DFT results

Calculations on the Na_Al defect in w-AlN (charge +2, spin 1, about C3v symmetry, nucleus: Al with 4 N at 1.87 to 1.91 Å, 3.25 Å from the atom with the most spin, mean of 3 alike) with r2SCAN on HSE06 geometries (remark: the ground state is unsure; may be spin-contaminated) yield a ²⁷Al quadrupolar coupling constant of 5.15 MHz and a local spin population from Voronoi analysis of 0.003 electrons.